DFT results

| Formula | Space group | Functional | Alloy formation enthalpy from the Fm-3m parent compounds CsF and KF [meV atom⁻¹] |
|---|---|---|---|
| ordered Cs0.25K0.75F | Pm-3m, #221 | PBE+D3(BJ) | 55.44 |